{"compound": "Fe2CoNi3B6", "space_group": "Amm2, #38", "system": "(010) biaxial strain, ε = -0.75%", "method": "DFT-PBEsol", "net magnetization [μ_B/atom]": 0.2}